Crystal & Symmetry & System & Functional & Remark & Result & expt. \\
\hline
Y8GeSe3S3 & R-3m & neutral Y vacancy (5-fold site), 30-atom cell & r2SCAN+D3(BJ)-ATM+SOC & - & DOS near E$_{F}$ (about ±0.4 eV) 0.393 states/eV per atom & - \\
Zr$_{2}$Ag$_{3}$PdSn$_{2}$ & Pn$\bar{3}$m, cubic & - & optB88-vdW & - & DOS near E$_{F}$ (about ±0.4 eV) 0.513 states/eV per atom & - \\
Bi$_{3}$TaO$_{7}$ & C222$_{1}$, orthorhombic & W-for-Ta substitution (W$_{Ta}$), substitution level 1/4 & RS-DDH & - & theoretical largest energy gap near the Fermi level 1.871 eV; theoretical energy gap between occupied and unoccupied states 1.347 eV; total spin magnetic moment of the cell 1 μB & - \\
Ga$_{4}$Al$_{3}$P$_{3}$As$_{4}$ & R3m, rhombohedral & neutral interstitial P (P$_{i}$), supercell of 42 atoms & PBEsol & doubtful: it relaxed to a cell whose proportions differ from the given one's by over 8% & theoretical energy gap between occupied and unoccupied states 0.000 eV & - \\
Na$_{2}$Li$_{3}$SbO$_{5}$ & Cm, monoclinic & - & PBEsol & - & excess enthalpy over a mechanical mixture of C2/m Li$_{5}$SbO$_{5}$ and C2/m Na$_{5}$SbO$_{5}$ 56.41 meV/atom & - \\
FrCsTeCl$_{6}$ & F$\bar{4}$3m, cubic & - & HSE06 & - & formation energy from the elements -1.34 eV atom⁻¹ & - \\
Nb3Al2 & P4/mbm & - & AM05 & - & theoretical band gap 0.00 eV & - \\
SrPdNiZn & R3m, rhombohedral & neutral Pd-on-Ni antisite defect (Pd$_{Ni}$), 32 atoms per supercell, pure elements as reference & optPBE-vdW & doubtful: it includes the strain energy of another functional's geometry & defect formation energy -0.71 eV & - \\
ordered ZnS$_{0.4}$Se$_{0.2}$Te$_{0.4}$ & R3m, rhombohedral & (11$\bar{2}$0) facet, 8.1 Å thick & r2SCAN+SOC & doubtful: it includes the strain energy of another functional's geometry & E$_{surf}$ 0.26 J/m^2 & - \\
HfPd6Al & P4/mmm & neutral Pd vacancy (next to 2 Al, 2 Hf and 8 Pd), 32-atom cell & PBEsol & - & DOS near E$_{F}$ (about ±0.4 eV) 0.413 states/eV per atom & - \\
ordered GaP$_{0.8}$As$_{0.2}$ & I$\bar{4}$m2, tetragonal & (100) facet, 7.8 Å thick & HSE06 & - & average nearest-neighbor distance 2.347 Å; slab thickness between the outermost nuclei 6.405 Å; closest atom–atom distance 2.325 Å & - \\
CoPt & P4/nmm, tetragonal & - & MS1 & - & total magnetic moment per atom 1.14 μB/atom & CoPt (L1_0, P4/mmm): saturation moment per atom = 0.95 μB (sample only partially ordered, neutron diffraction) \\